Simulation summary

Compound; Space group; Case; Theory; Remark; Energy of formation [eV/atom]; experiment
HfZrCrN3; Imm2; -; GGA-PBEsol; doubtful; -1.5; -
TiNbCN; R3m, No. 160; -; r²SCAN; -; -1.3; -
CdIn2HfO6; P-6m2, No. 187; -; LDA; doubtful: it includes the strain energy of another functional's geometry; -2.1; -
GaAlSb2; P3m1, No. 156; -; MACE-MPA-0 (machine-learned potential); -; -0.2; -
SbBP2; P3m1, No. 156; -; r²SCAN; -; 0.1; -
alpha-VSO5; -; spins ferromagnetic; r2SCAN+rVV10; doubtful: it includes the strain energy of another functional's geometry; -2.0; VSO5 (phase not stated): formation enthalpy -312.5 kcal/mol (298 K)
Li3SbO4; P-43m; -; MACE-MPA-0+D3(BJ) (machine-learned potential); -; -1.6; -
InGaTe3; C2/m, No. 12; -; r2SCAN+D4; doubtful: it includes the strain energy of another functional's geometry; -0.2; -